DFT results

We ran r²SCAN on NaMg6Hf11Cd3ZnB30 in P31m and found that its volume is 12 Å³/atom.